The substitutional Cl-F pair (both on Cu sites) in Cu (Fm3̄m) (108-site supercell, 4.86 Å apart, on lattice sites 4.37 Å apart, sharing no host neighbours) was studied in RPBE on rescaled r2SCAN geometries (remark: the same calculation in r2SCAN missed its lab check on indium's pairs in Cu and Ag), where its binding energy (positive for attraction) equals -0.018 eV.